DFT results

Within ωB97M-V/SMD//B3LYP-D4, aqueous-phase scission of the germanium–oxygen bond in GeCl$_3$-OGeH$_3$ (a molecular model for GeO$_2$) by H$_2$O$_2$ (whose oxygen–oxygen bond stays intact) (associative pathway, 3 additional explicit waters, etchant concentration 1 mol/L) (remark: this method missed its lab check) is found to have a Gibbs free energy of activation ΔG‡ at 25 °C for the greatest climb from the reactants or any previously reached minimum of 60.0 kJ mol⁻¹, a decadic logarithm of the Eyring–Polanyi rate per bond in s⁻¹ at 25 °C with etchant at 1 mol dm⁻³ of 2.3 and a base-10 logarithm of the second-order rate constant per bond in L/(mol·s) from the Eyring equation at 25 °C and infinite dilution of 2.3.
Within rev-vdW-DF2, Sn-site C in free-standing 1T-SnS$_2$ single layer (remark: not checked against measurements) is found to have a formation energy when neutral (from graphite and α-Sn) of 4.18 eV.